At the r2SCAN on r2SCAN+rVV10 geometries level, a surface Hf atom (bonded to 4 O and 2 F, and to Cl of the adsorbate; 1.0 Å below the adsorbate-free surface's top heavy atom) beside intact adsorbed SiMe3Cl on surface-fluorinated monoclinic HfO2(001) bearing 7.6 bridging fluorine atoms per square nanometer (0.95 nm⁻² coverage) (remark: one of several forms of this termination; the surface is metastable, as it has a lower form; at best metastable, as a reacted form is lower) shows a Bader effective charge of hafnium in the ground state of 2.64 e and a Hf Bader charge (core-hole state, incl. hole charge) of 2.80 e.